Calculated properties

binary-encounter-Bethe (BEB) theory on G0W0 levels//ωB97X-D3(BJ) predicts that gaseous Zr(GeH3)(NMe2)3 (name: tris(dimethylamido)(germyl)zirconium) (remark: not checked against measurements) has a total EI cross section (10 eV) of 1.27 Å², a total EI cross section (12 eV) of 3.44 Å², a total EI cross section (15 eV) of 7.59 Å², a total EI cross section (20 eV) of 15.8 Å², a total EI cross section (30 eV) of 27.0 Å² and a total EI cross section (50 eV) of 35.4 Å². binary-encounter-Bethe (BEB) theory on G0W0 levels//ωB97X-D3(BJ) predicts that gaseous Pd(O2CH) (name: (formato)palladium) (remark: not checked against measurements) has a total EI cross section (10 eV) of 0.0358 Å², a total EI cross section (12 eV) of 0.663 Å², a total EI cross section (15 eV) of 2.10 Å², a total EI cross section (20 eV) of 4.53 Å², a total EI cross section (30 eV) of 7.94 Å² and a total EI cross section (50 eV) of 11.0 Å². binary-encounter-Bethe (BEB) theory on G0W0 levels//ωB97X-D3(BJ) gives gaseous SiHEt (name: ethylhydridosilicon) (remark: not checked against measurements) a total EI cross section (10 eV) of 0.401 Å², a total EI cross section (12 eV) of 1.11 Å², a total EI cross section (15 eV) of 2.44 Å², a total EI cross section (20 eV) of 4.90 Å², a total EI cross section (30 eV) of 8.16 Å² and a total EI cross section (50 eV) of 10.3 Å². binary-encounter-Bethe (BEB) theory on G0W0 levels//ωB97X-D3(BJ) predicts that gaseous PH2Me (name: methylphosphine) (remark: not checked against measurements) has a total EI cross section (10 eV) of 0.0453 Å², a total EI cross section (12 eV) of 0.442 Å², a total EI cross section (15 eV) of 1.35 Å², a total EI cross section (20 eV) of 3.29 Å², a total EI cross section (30 eV) of 5.91 Å² and a total EI cross section (50 eV) of 7.69 Å².